DFT results

Within vdW-DF2, Cl* on clean W(110) (adsorbate surface density 0.88 × 10¹⁸ m⁻²) is found to have a shortest Cl-W bond length between adsorbate and surface of 2.56 Å.